Calculated properties

DFT (PBEsol) predicts that orthorhombic W2PtIr (Amm2, #38) has an electronic density of states near the Fermi level (within about 0.2 eV) of 0.750 states/eV per atom, a Voigt–Reuss–Hill shear modulus of 157.2 GPa, a polycrystalline Young's modulus (Hill) of 408.2 GPa, a Poisson's ratio from the Hill-averaged bulk and shear moduli of 0.299, a polycrystalline longitudinal sound velocity of 5.110 km s⁻¹ and a polycrystalline transverse sound velocity of 2.738 km s⁻¹. In experiments on TiO2 (phase not stated), the band gap is 3.03 eV (0 K, direct). OFR2 predicts that pyrite-type TiO2 has a calculated band-gap energy of 1.6 eV. optB88-vdW gives tetragonal Mg2Ta2Ti (I4/mmm, #139) (remark: doubtful: it includes the strain energy of another functional's geometry) an enthalpy of formation of 0.2 eV atom⁻¹. PET-OMAD-S (machine-learned potential) predicts that monoclinic AlInGaBAs4 (Pm, #6) has an enthalpy of formation of -0.1 eV atom⁻¹. DFT (PBEsol) predicts that tetragonal V2RuNiSn2 (I-42d, #122) has a volume per atom of 17 Å3/atom. SevenNet-l3i5 (machine-learned potential) gives orthorhombic Ba2HfTiRh2P4 (C222, #21) a polycrystalline transverse sound velocity of 2.049 km s⁻¹ and a θ_D from elastic constants of 245.5 K. HSE06 hybrid DFT predicts that NbTa2Mo3 (Amm2) has an enthalpy of formation of -0.1 eV atom⁻¹. r2SCAN meta-GGA predicts that stannite-type Cu2CdSiTe4 (biaxially strained by +1.5% in the (001) plane) (remark: without LO-TO splitting) has a highest Γ-point phonon frequency of 344 cm^-1. HSE06 hybrid DFT gives tetragonal MnOsAl (P4/nmm, #129) (-2% uniaxial deformation along [100]) an electronic density of states near the Fermi level (within about 0.2 eV) of 0.437 states/eV per atom, an elastic strain energy of 5.135 meV atom⁻¹ and an axial stress under uniaxial loading (tensile positive) of -7.205 GPa. HSE06 hybrid DFT gives cubic Be4S3O (P-43m, #215) a calculated band-gap energy of 3.5 eV. DFT (PBEsol) predicts that tetragonal MgLuNO (P4/mmm, #123) has a stiffness matrix element C13 of 88.36 GPa, a stiffness matrix element C33 of 373.4 GPa, a stiffness matrix element C44 of 132.2 GPa, a Poisson's ratio from the Hill-averaged bulk and shear moduli of 0.190, a polycrystalline longitudinal sound velocity of 6.494 km s⁻¹ and a polycrystalline transverse sound velocity of 4.016 km s⁻¹. SevenNet-0 (machine-learned potential) predicts that cubic HfCu3 (Pm-3m, #221) (fixed VCu3 cell) has a lowest ω_opt(Γ) (< 0 if imaginary) of 154.3 cm^-1. DFT (PBEsol) predicts that Hf2Zr3TiN6 (P-62m) has a lowest ω_opt(Γ) (< 0 if imaginary) of 152.6 cm^-1, a basal-plane resistivity due to electron-phonon scattering at room temperature of 29.74 μΩ·cm, a phonon contribution to the c-axis resistivity at room temperature of 10.02 μΩ·cm, a total EPC strength λ of 0.358 and an electron mean free path λ (300 K) of 8.638 nm. PET-OMAD-S (machine-learned potential) predicts that Rb2LiIrI2Br4 (C2/m) has a volume per atom of 32 Å3/atom. DFT (PBEsol) predicts that tetragonal Al4P2AsSb (I-4, #82) has a polycrystalline transverse sound velocity of 3.436 km s⁻¹ and a θ_D from elastic constants of 400.7 K. PET-OMat-S (machine-learned potential) predicts that hexagonal NbVCN (P-6m2, #187) has a volume per atom of 10 Å3/atom. DFT (PBEsol) gives LaAuOS (P4/nmm) a lowest ω_opt(Γ) (< 0 if imaginary) of -117.9 cm^-1. PET-MAD-S 1.6 (machine-learned potential) gives cubic Nb6PtAl (Pm-3, #200) a Voigt–Reuss–Hill shear modulus of 48.16 GPa, a polycrystalline Young's modulus (Hill) of 130.2 GPa, a stiffness matrix element C11 of 229.3 GPa, a stiffness matrix element C12 of 104.9 GPa, a stiffness matrix element C44 of 40.57 GPa and a Poisson's ratio from the Hill-averaged bulk and shear moduli of 0.352. DFT (PBEsol) predicts that BaGaSb (P3m1) has an enthalpy of formation of -0.7 eV atom⁻¹. MS-PBEl predicts that orthorhombic NbTi3N4 (Pmmm, #47) (remark: doubtful: it includes the strain energy of another functional's geometry) has an enthalpy of formation of -1.5 eV atom⁻¹. DFT-LDA predicts that hexagonal YNi3Zn2 (P6/mmm, #191) (fixed YNi3Cu2 cell) has a magnetization M of 0.0 μB/atom. HISS gives LiInSSe (I212121) a calculated smallest direct gap of 3.325 eV. HSE06 hybrid DFT predicts that tetragonal YZr2NbO8 (I-4, #82) has a ρ of 5.856 g/cm³, an avg. NN distance r_NN of 1.993 Å, a lattice parameter a of 5.153 Å, a c-axis lattice parameter of 10.51 Å and an Y-site bond length averaged over the 8 nearest neighbours of 2.329 Å. DFT-LDA gives MgLaAuZn (Imm2) an electronic density of states near the Fermi level (within about 0.4 eV) of 0.557 states/eV per atom.